Computed values

When ZrV2 in I41/amd, tetragonal (ε_biaxial = -1.2%, strain plane (001)) is calculated with r2SCAN, the density of states within about 0.4 eV of the Fermi level is 1.738 states/eV per atom. When neutral O_i in hcp rhenium in P63/mmc, hexagonal (periodic cell with 36 atoms) is calculated with PBE, the density of states within about 0.4 eV of the Fermi level is 0.793 states/eV per atom. When Cd_Ag (site 2 of 2) in Ag3Cu3Sn2 in Pmm2, orthorhombic (-0.75% biaxial strain in the (100) plane (indexed on the ordered cell), 1 in 12) is calculated with LDA, the density of states within about 0.4 eV of the Fermi level is 0.259 states/eV per atom. We ran rSCAN on Pb_In in InAl3C3 in P-6m2, hexagonal (on 1 of 4 sublattice sites) and found that its density of states within about 0.4 eV of the Fermi level is 0.245 states/eV per atom. We ran PBE+D3(BJ) on Ta2CuS4 in P3m1, trigonal (remark: doubtful) and found that its density of states within about 0.4 eV of the Fermi level is 0.341 states/eV per atom. When C substituting for N (next to 2 Ta and 4 W) in TaWN2 in Pmm2 (4.17% C) is calculated with r2SCAN, the density of states within about 0.4 eV of the Fermi level is 0.355 states/eV per atom. We ran LDA on Hf_Nb in Ti3NbN4 in R-3m, rhombohedral (on 1 of 4 sublattice sites) and found that its density of states within about 0.4 eV of the Fermi level is 0.391 states/eV per atom. We ran r2SCAN on Co_Ni in MnFeNi6 in Fm-3m, cubic (on 1 of 24 sublattice sites) and found that its density of states within about 0.4 eV of the Fermi level is 0.529 states/eV per atom, its spin polarisation near the Fermi level is -41.05 %, its net spin moment of the cell is 44.1 μB and its largest spin moment on one atom is 3.500 μB. When CoCu2S4 in Imma is calculated with TPSS, the density of states within about 0.4 eV of the Fermi level is 0.656 states/eV per atom. When a neutral N vacancy (site 2 of 3) in Zr6CN5 in P-3m1 (36-atom cell) is calculated with PBEsol, the density of states within about 0.4 eV of the Fermi level is 0.310 states/eV per atom. We ran r2SCAN on 1T-LiTiS2 in P-3m1 and found that its density of states within about 0.4 eV of the Fermi level is 0.447 states/eV per atom. We ran PBE on Ru3Rh in Pm-3m, cubic and found that its density of states within about 0.4 eV of the Fermi level is 1.088 states/eV per atom, its shear modulus (Hill average) is 197.1 GPa, its Young's modulus (Hill average) is 484.5 GPa, its highest zone-centre vibration of the computed cell is 169.0 cm⁻¹, its Poisson's ratio (Hill average) is 0.229 and its longitudinal speed of sound in a polycrystal is 6.824 km/s.